Calculated properties

In1 O4 Sc1 Zn1 (R3m), (11-20) slab, t_film = 8.6 Å / PBEsol / electron affinity: 3.7 eV
ordered In0.4Ga0.2Al0.4Sb (Imm2), (100) slab, t_film = 4.5 Å / LDA / electron affinity: 4.0 eV
ordered PbS0.25Se0.5Te0.25 (C2/m), (100) slab, t_film = 7.1 Å / PBE0@PBE / electron affinity: 4.4 eV
Ba1 Na1 P1 (P-62m), (10-10) slab, t_film = 20.4 Å / PBE / electron affinity: 1.7 eV